{"compound": "antipolar Pbca-Hf0.5Zr0.5O2 with 6.25% of the host cations replaced by lutetium and 1.56% of the oxygen sites left vacant to compensate", "system": "relaxed lattice parameters and positions (zero stress), one Hf15Zr15Lu2O63 SQS, no configurational averaging", "method": "r2SCAN+rVV10", "remark": "not checked against measurements", "shortest pseudocubic lattice parameter [Å]": 5.024, "intermediate edge length of the pseudocubic cell [Å]": 5.089, "largest of the three pseudocubic cell lengths [Å]": 5.246}
{"compound": "TiO2 (rutile)", "system": "(100) film strained 50% of the way to the lattice of RuO2, space group Pnn2, the ideal rutile cell's axes", "method": "r2SCAN+rVV10", "remark": "not checked against measurements; functionals disagree on how polar it is; the cell is polar, so this may be a frozen ferroelectric's response; undoped rutile TiO2 comes out much too soft", "ionic contribution to the polarization based on formal charges [μC/cm2]": 14.7}
{"compound": "MgO", "space_group": "Fm-3m", "system": "interstitial O, charge +1, spin 1/2, about C2h symmetry, nucleus: O with 6 Mg at 2.10 to 2.13 Å, 2.58 Å from the atom with the most spin, mean of 4 alike", "method": "HSE06", "¹⁷O HFC principal value Aii (lowest in magnitude) [MHz]": 0.93, "oxygen-17 hyperfine interaction tensor eigenvalue with the middle absolute value [MHz]": 0.97, "¹⁷O A-tensor eigenvalue of largest magnitude [MHz]": -16.9, "core spin-polarisation contribution to A_iso(¹⁷O) [MHz]": 4.81}
{"compound": "Mg3Hg", "space_group": "R32, #155", "system": "crystal structure from r2SCAN", "method": "r2SCAN with spin–orbit coupling + Boltzmann transport with a constant relaxation time", "remark": "the same calculation in r2SCAN missed its lab check on Hall coefficients for a constant mean free path; the mean Hall coefficient's sign depends on the scattering that is assumed", "ordinary RH (B ∥ a, B → 0, 295 K) [×10⁻¹⁰ m³/C]": -0.767, "ordinary weak-field Hall coefficient at 295 K with the field along the c axis (negative for electron-like carriers) [×10⁻¹⁰ m³/C]": 2.61, "ordinary ⟨RH⟩ (295 K, B → 0, orientation average) [×10⁻¹⁰ m³/C]": 0.359}
{"compound": "Ta3N5 glass", "system": "reaction Ta-N + H2O → Ta-OH + H-N of one molecule with one Ta-N bond, single site chosen for a low-energy TS and product: bond length 1.93 Å, Ta under attack bound to 6 N, departing N bound to 2 Ta with a bond angle of 145°", "method": "r2SCAN+rVV10", "remark": "not checked against measurements; a learned potential made the glass; other bonds change too; the search is unsure in glasses with a metal", "energy of the unreacted molecule adjacent to the bond vs. the isolated molecule and guest-free glass [eV]": -0.49}
{"compound": "CHCHCCCHCHCC* → CCCHCHCC* + C2H2* on Al/Ir-terminated IrAl(110)", "method": "rev-vdW-DF2", "remark": "not checked against measurements", "reaction energy with each species adsorbed separately [eV]": 0.04}
{"compound": "the reaction AlI* → Al* + I* on Al/Sc-terminated Al3Sc(111)", "method": "harmonic transition-state theory on r2SCAN+rVV10//rev-vdW-DF2", "remark": "the same calculation in rev-vdW-DF2 missed its lab check on barriers", "log10 k_fwd (s⁻¹) at 200 °C": 10.3, "log10 k_fwd (s⁻¹) at 300 °C": 10.7, "log10 k_fwd (s⁻¹) at 400 °C": 11.0, "log₁₀(k_−1/s⁻¹), reverse step, per site with θ = 1 for each reacting adsorbate, T = 300 °C": 9.0, "log10 of the probability of reaction per surface impingement from the gas at 300 °C": 0.0}
{"compound": "amorphous HfO2 with 6.7 OH/nm²", "system": "HfCl4 adsorbed on a full inhibitor layer of (dimethylamino)trimethylsilane (bound by SiMe3(NMe2) + H* → SiC3H9* + C2H7N; 2.5 per nm²), in-plane cell area 1.19 nm²", "method": "r2SCAN+rVV10", "remark": "one patch of a glass that a learned potential made", "shortest adsorbate–surface Cl–Hf distance (Cl of the adsorbate, Hf of the surface) [Å]": 2.89, "shortest adsorbate–surface Hf–O distance (Hf of the adsorbate, O of the surface) [Å]": 2.14, "precursor Hf height relative to the top of the undisturbed layer (highest heavy atom) [Å]": -3.2, "Bader charge of the adsorbate [e]": -0.11}
{"compound": "amorphous SiO2 bearing 2.1 trimethylsiloxy groups and 2.1 OH groups per nm²", "system": "etch step (*O)3Si(OSi(CH3)3) + HF(g) → (*O)3SiF + Si(CH3)3(OH)(g) (HF replacing OSi(CH3)3), initial coordination shell of the reacting Si: 4 O at 1.59, 1.61, 1.65 and 1.65 Å, scissile bond 1.59 Å, supercell area 1.45 nm²", "method": "HSE06-D3(BJ)//r2SCAN+rVV10", "remark": "r2SCAN+rVV10 missed its lab check on barriers; one patch of a glass that a learned potential made; one site of one small amorphous model", "activation energy from the adsorbed state [eV]": 1.16, "ETS (relative to separated reactants) [eV]": 0.76, "reverse barrier from the adsorbed products [eV]": 1.12}
{"compound": "gas-phase dissociation Sn(tBu)(NMe2)⁻ → Sn(NMe2)⁻ + tBu", "method": "ωB97M-V//ωB97X-D3(BJ)", "remark": "not checked against measurements", "0 K dissociation energy [eV]": 1.93}
{"compound": "the gas-phase dissociative ionization e⁻ + AsH(OH) → As(OH) + H⁺ + 2 e⁻", "method": "r2SCAN-D4//ωB97X-D3(BJ)", "remark": "not checked against measurements", "thermochemical onset at 0 K [eV]": 16.42}
{"compound": "gas-phase dissociative ionization e⁻ + SnMe(NH2)3 → Sn(NH2)3 + CH3⁺ + 2 e⁻", "method": "CCSD(T)//ωB97X-D3(BJ)", "remark": "not checked against measurements", "thermochemical onset at 0 K [eV]": 12.66}